Simulation summary

formula & symmetry & system & functional & remark & change in the relaxed work of separation per Cr atom (its segregation energy from the crystal to the new surface, negative if it embrittles) [eV] & relative change in the relaxed work of separation (from the pure crystal's) [%] \\
\hline
Cu (copper) & Fm$\bar{3}$m & cleavage fracture on a (100) plane decorated with Cr_Cu substitutional defects, 1 Cr per 4 primitive in-plane unit cells (planar density 3.92 × 10¹⁴ cm⁻²), electrically neutral cell, fracture plane between layers initially 1.79 Å apart & r2SCAN+rVV10 on r2SCAN geometries & the same calculation in r2SCAN missed its lab check & -0.16 & -2.5 \\